Simulation summary

Task: estimate the r2SCAN+rVV10 result for Ga1 In1 Sr2 Te5 (space group Cmc2_1).
Answer: In 5s PDOS per atom integrated over occupied states 1.1, occupied In 5s band centre relative to the VBM -5.66 eV, In 5p PDOS per atom integrated over occupied states 1.7, Ga 4s PDOS per atom integrated over occupied states 1.2, occupied Ga 4s band centre relative to the VBM -6.76 eV and Ga 4p PDOS per atom integrated over occupied states 1.9

Q: What does r²SCAN give for Ge4 La2 Pd3 Rh1 (space group P-4m2)?
A: The absorption cross section per unit volume of a small sphere in water from 400 to 700 nm is 23 μm²/μm³ and the absorption cross section per unit volume of a small sphere in water from 700 to 1350 nm is 6.4 μm²/μm³.

Task: estimate the r2SCAN+U result for Ag1 Cl6 Cr1 Mn1 (space group P-31c).
Answer: VBM offset between the two spin channels 0.40 eV and absolute difference between majority- and minority-spin CBM energies 1.22 eV

Q: What does r2SCAN+U give for Ac4 Cu1 O7 (space group C2/m)?
A: The principal component of the electric field gradient at the copper site is 5.07 ×10²¹ V/m², the EFG asymmetry parameter η at the Cu site is 0.07, the Cu quadrupolar coupling constant CQ (absolute value) is 27.0 MHz and the maximum copper nuclear quadrupole resonance (NQR) frequency is 13.5 MHz.